First-principles data

Q: What does r2SCAN give for Hf3In3Mn2 [P-62m, #189]?
A: The states at the Fermi level is 0.53 per eV per atom.

Task: estimate the r2SCAN result for Ga3Sc6Zn [P21/m, #11].
Answer: states at the Fermi level 0.68 per eV per atom

Task: estimate the r2SCAN result for C3Nb2Y4Zn3 [C2/c, #15].
Answer: states at the Fermi level 0.50 per eV per atom

Task: estimate the r2SCAN result for Cu2La3Pd4 [C2/m, #12].
Answer: states at the Fermi level 0.38 per eV per atom

Task: estimate the r2SCAN result for Rh3S8 [R-3].
Answer: states at the Fermi level 0.41 per eV per atom

Q: What does r2SCAN give for Zr4RuCu3 [P4/mmm]?
A: The states at the Fermi level is 0.94 per eV per atom.

Q: What does r2SCAN give for As3Ir4La2P [P-4m2, #115]?
A: The states at the Fermi level is 0.40 per eV per atom.

Task: estimate the r2SCAN result for Cr2CuPd6 [Fmmm, #69].
Answer: states at the Fermi level 0.76 per eV per atom